When gaseous ZnMe(vinyl) (name: methyl(vinyl)zinc) is calculated with binary-encounter-Bethe (BEB) theory on Hartree-Fock orbitals with an ωB97M-V threshold (remark: not checked against measurements), the peak total electron-impact ionisation cross-section is 10.7 Å² and the electron energy at the ionization cross section maximum is 75 eV.

When gaseous SiH2(SMe2) (name: (dimethyl sulfide)dihydridosilicon) is calculated with binary-encounter-Bethe (BEB) theory on Hartree-Fock orbitals with an ωB97M-V threshold (remark: not checked against measurements), the peak total electron-impact ionisation cross-section is 14.0 Å² and the electron energy at the ionization cross section maximum is 62 eV.